First-principles data

formula; symmetry; functional; remark; result
triclinic Cs2Ag2ZrS3Se; P1; optB88-vdW; doubtful; hole mass (harmonic mean over directions) 0.936 m_e
tetragonal Cu2TlGaSe4; I-42m; HSE06 hybrid DFT; doubtful: the gap is so narrow that the bands may be inverted; hole mass (harmonic mean over directions) 0.121 m_e
tetragonal K2TeCl4; I4/mmm; GGA-PBEsol; -; "hole mass (harmonic mean over directions) 2.653 m_e; shear modulus (Hill average) 6.42 GPa; Young's modulus (Hill average) 16.35 GPa; elastic constant C11 29.03 GPa; elastic constant C12 6.92 GPa"
monoclinic ordered Sr1.5Ca1.5Ga2As4; C2; r2SCAN meta-GGA; -; "hole mass (harmonic mean over directions) 0.262 m_e; highest zone-centre vibration of the computed cell 251.8 cm⁻¹; energy of mixing from Ca3Ga2As4 and Sr3Ga2As4 in the C2/c structure 6.912 meV/atom"
monoclinic Rb2ZrCl2I4; C2/m; r2SCAN meta-GGA; doubtful; hole mass (harmonic mean over directions) 1.317 m_e
monoclinic ordered HgS0.75Te0.125Se0.125; Pm; HSE06 hybrid DFT; doubtful: the gap is so narrow that the bands may be inverted; hole mass (harmonic mean over directions) 0.086 m_e
orthorhombic Ba2SnS4; Ama2; r2SCAN meta-GGA; -; hole mass (harmonic mean over directions) 0.867 m_e
rhombohedral LiInGe2O6; R3; r2SCAN meta-GGA; -; hole mass (harmonic mean over directions) 2.151 m_e
CdTlPSe; R3m; mBJ; -; hole mass (harmonic mean over directions) 0.206 m_e
tetragonal Sr2In2O5; I-42m; r2SCAN meta-GGA; -; hole mass (harmonic mean over directions) 1.956 m_e
orthorhombic CdAlAsO; Pca21; optPBE-vdW; -; hole mass (harmonic mean over directions) 0.559 m_e
monoclinic BaSrLaNbO6; Cm; HSE06 hybrid DFT; doubtful; hole mass (harmonic mean over directions) 2.899 m_e
CaZnO2; P3121; r2SCAN meta-GGA; -; hole mass (harmonic mean over directions) 3.558 m_e
AlGa3P2AsSb; Pmm2; r2SCAN meta-GGA; doubtful; hole mass (harmonic mean over directions) 0.304 m_e
rhombohedral Sc2CdO4; R3m; AM05+U; -; hole mass (harmonic mean over directions) 1.453 m_e
trigonal SrMg5Bi4; P-3m1; HLE17; -; hole mass (harmonic mean over directions) 0.108 m_e
monoclinic LaLuTa2O8; C2; GGA-PBEsol; -; "hole mass (harmonic mean over directions) 1.963 m_e; shear modulus (Hill average) 68.16 GPa; Young's modulus (Hill average) 178.5 GPa; Poisson's ratio (Hill average) 0.309; longitudinal speed of sound in a polycrystal 5.292 km/s"
BaMgPtO3; C2/m; r2SCAN+rVV10; doubtful; hole mass (harmonic mean over directions) 3.099 m_e
rhombohedral CsAuCl6; R-3; GGA-PBEsol; doubtful; hole mass (harmonic mean over directions) 4.308 m_e
orthorhombic K2PtSe2; Cmc21; GGA-PBEsol; -; "hole mass (harmonic mean over directions) 2.063 m_e; shear modulus (Hill average) 12.61 GPa; Young's modulus (Hill average) 33.33 GPa; Poisson's ratio (Hill average) 0.322; longitudinal speed of sound in a polycrystal 3.022 km/s"
BaAu2SnS4; I222; PBEsol+D3; -; hole mass (harmonic mean over directions) 0.539 m_e
cubic LiBeZrAu; F-43m; SCAN+rVV10; doubtful; hole mass (harmonic mean over directions) 1.117 m_e
monoclinic NaLi2Nb3O6; Cm; r2SCAN meta-GGA; -; "hole mass (harmonic mean over directions) 0.717 m_e; highest zone-centre vibration of the computed cell 640.4 cm⁻¹; energy of mixing from LiNbO2 and NaNbO2 in the R3m structure 21.04 meV/atom"
orthorhombic Na2CdSiS2Se2; Fmm2; GGA-PBEsol; doubtful; hole mass (harmonic mean over directions) 0.946 m_e